Computed values

* θ-Al2O3 (C2/m), Hf on Al's site next to interstitial H, in its lowest form at each charge: r2SCAN (remark: the supercell may bias an open shell's anisotropy; not checked against measurements) slope of the formation energy with tensile biaxial strain in the (001) plane (charge -1, Fermi level at the valence band top) -268 meV/%, slope of the formation energy with tensile strain under uniaxial stress along [100] (charge -1, Fermi level at the valence band top) -57 meV/%
* TaSi2 (P6222), freestanding 1.61-nm-thick (10-10)-oriented thin film, 23 atomic planes, both surfaces truncated at the Si plane 0.66 Å above the next Si plane, current in the [1-210] direction at 300 K: PBEsol on rescaled r2SCAN geometries (remark: not checked against measurements) ballistic conductance per width (Fermi level shifted by -0.2 eV) 4.75 G₀/nm, ballistic conductance per width (Fermi level shifted by -0.1 eV) 4.84 G₀/nm, ballistic conductance per width (Fermi level shifted by +0.1 eV) 5.22 G₀/nm, ballistic conductance per width (Fermi level shifted by +0.2 eV) 4.56 G₀/nm
* monoclinic HfO2, tungsten-silicon pair (W_Hf–Si_Hf), total magnetic moment 2 μB for q = -2 and 1 μB for q = -3, metastable configuration at q = -2: r2SCAN (remark: the pair isn't bound at some charges; one charge would lose its carrier to a band; such values missed their lab check) relaxation energy (charge -2, from the geometry of charge -3) 0.73 eV, Huang Rhys factor (charge -2, from the geometry of charge -3) 17, effective phonon energy (charge -2, along the -2/-3 configuration coordinate) 32 meV, effective phonon energy (charge -3, along the -2/-3 configuration coordinate) 28 meV
* zinc-blende ZnSe (F-43m), In on Zn's site, charge +1, no free-carrier scattering, 1e20 defects/cm³: PBEsol (partly with r2SCAN force constants) + T-matrix and Boltzmann transport (remark: the same calculation in r2SCAN missed its lab check on dopants that give free carriers; the defect's scattering is probably a little low) lattice thermal conductivity at 300 K (with only the defect's force-constant change) 17.3 W/(m K)
* gaseous C15H30N3S6Sb (SMILES CCN(CC)C(=S)[S][Sb]([S]C(=S)N(CC)CC)[S]C(=S)N(CC)CC), derived from the crystal (space group P21/c, 4 formula units per primitive cell), ordered approximation to a disordered crystal: rev-vdW-DF2 lowest harmonic wavenumber 11 cm-1
* reaction 3 [AlCl3]2(g) + 1/2 [ScI3]2(g) + 6 H2(g) → Al3Sc(s) + 3 AlCl2I(g) + 12 HCl(g): CCSD(T) with measured sublimation enthalpies and rev-vdW-DF2's formation energy of the solid reaction enthalpy at 298 K 16.83 eV
* a-SiOCN containing 11 at.% H (Si40O40N18C10H14 cell), reaction Si-C + HCl → Si-Cl + H-C of one molecule with one Si-C bond, at one 1.98 Å bond picked for a low product, with the attacked Si bonded to 2 O, 1 N and 1 C, and the leaving C to 2 H and 2 Si at angles of 97°, 109° and 140° to the bond: r2SCAN on r2SCAN+rVV10 geometries (remark: the same calculation in r2SCAN+rVV10 missed its lab check on reaction energies; the glass is a bond-switching model) reaction energy (from the free gas and the empty glass, negative if favourable) -2.50 eV
* reaction HfCp2Cl2* → HfCp2Cl* + Cl* on Si-terminated HfSi(210) (axes b < c < a): harmonic transition-state theory on optB88-vdW//rev-vdW-DF2 (remark: the same calculation in rev-vdW-DF2 missed its lab check on barriers) log10 of the forward rate constant in s⁻¹ (200 °C) 11.4, log10 of the forward rate constant in s⁻¹ (300 °C) 11.5, log10 of the forward rate constant in s⁻¹ (400 °C) 11.6, log10 of the backward rate constant in s⁻¹ (300 °C, per site at unit coverages) 11.8, log10 of the reaction probability per collision from the gas (300 °C) 0.0
* amorphous HfO2/amorphous In2O3 heterostructure, O atom (bonded to 2 Hf at 2.02 to 2.06 Å and 1 In at 2.04 Å; 3.1 Å from the defect's centre; 1.2 Å into the amorphous HfO2 from the interface) at interstitial H (charge +1; 1.0 Å into the amorphous In2O3 from the interface) in a stack: PBEsol ΔSCF on HSE06 geometries (remark: atoms' shifts narrowly missed their lab check; one small model of the interface; includes this model's interface dipole) core-level O 1s binding-energy shift (relative to the mean line inside the amorphous In2O3 without the defect) 0.40 eV, initial-state part of the O 1s shift (relative to the mean line inside the amorphous In2O3 without the defect) -0.08 eV, final-state (screening) part of the O 1s shift (relative to the mean line inside the amorphous In2O3 without the defect) 0.48 eV
* amorphous SiO2 film with Ru(0001) top and bottom electrodes and 1.1 × 10¹⁴ cm⁻² of extra oxygen, Ti on Si's site (2.6 Å into the amorphous SiO2 from the electrode's outer plane; nearest its centre are Ti at 0.0 Å, O at 1.8 Å and O at 1.8 Å) in a stack: PBEsol on r2SCAN geometries (remark: atoms' shifts narrowly missed their lab check; one small model of the interface) initial-state Ru 3d binding-energy shift caused by the defect (one atom 3.2 Å from the defect's centre) -0.01 eV, initial-state Si 2p binding-energy shift caused by the defect (one atom 3.2 Å from the defect's centre) -0.38 eV, initial-state Si 2p binding-energy shift caused by the defect (one atom 3.3 Å from the defect's centre) -0.36 eV, initial-state O 1s binding-energy shift caused by the defect (one atom 3.5 Å from the defect's centre) -0.15 eV, initial-state O 1s binding-energy shift caused by the defect (one atom 3.9 Å from the defect's centre) -0.15 eV, initial-state Ru 3d binding-energy shift caused by the defect (one atom 4.0 Å from the defect's centre) -0.01 eV
* proton dissociation step [Co(H3SiO4)(H2O)5]^2+ <=> [Co(H3SiO4)(OH)(H2O)4]^+ + H^+ in water, ligand, in any protonation state: silicate: r2SCAN-D4/SMD//B3LYP-D4 with no outer waters and a literature proton hydration energy (remark: the same calculation in ωB97M-V/SMD missed its lab check; the method's mean absolute error on like measurements is 4.0 log units) pKa at 25 °C -2.0
* GaAl3P4 (P-43m), Ce on Al's site, an ordered alloy: r2SCAN with HSE06 band edges (remark: not checked against measurements) zero phonon line (electron capture at charge +1) 1.66 eV, relaxation energy (electron capture at charge +1) 0.24 eV, mean phonon energy (electron capture at charge +1) 35 meV, classical barrier to nonradiative capture (electron capture at charge +1) 2.11 eV, emission width at 300 K (electron capture at charge +1) 0.28 eV
* encounter complex for gas-phase formation of Ru(N(CH3)2)F4 and SiH3F from RuF5 and SiH3N(CH3)2 by ligand exchange, quartet spin state: PW6B95-D3(BJ)//ωB97X-D3(BJ) (remark: not checked against measurements) enthalpy at 298 K relative to the separated reactants -216.6 kJ/mol
* amorphous oxide of In and Zn in the atomic ratio 2:1, O atom (bonded to 3 In and 1 Zn; 3.48 Å from the defect) at an O vacancy holding one H (charge +1; as H on metal; the missing O was bonded to 3 In; nearest metals In at 2.0 Å, In at 2.3 Å, In at 3.4 Å, In at 3.6 Å and In at 3.8 Å): LAK on r2SCAN geometries (remark: such values missed their lab check; a learned potential made the glass) quadrupole coupling C_Q of ¹⁷O 2.04 MHz
* substitutional W on the Al sublattice at the Σ7 (321)/[-111] STGB in CsCl-type NiAl, Γ = 1/0.92 atoms/nm²: RPBE (remark: not checked against measurements) Rice-Wang change in the work of separation per solute atom (negative if embrittling) (solute at its most stable site on either fracture surface) 0.07 eV
* interstitial H near the interface of Al2SiO5 on GaN(0001), 2.8 Å into the amorphous Al2SiO5 from interface 2, the N face, (000-1), of GaN against Al2SiO5, bonded to 1 O at charge +1, bonded to 1 Al at charge -1: HSE06 (remark: one site in one model; a metastable level; not converged with the cell's size; this method missed its lab check; includes rebonding) mass-weighted displacement ΔQ between the charge states (0/-1) 13.9 amu^½ Å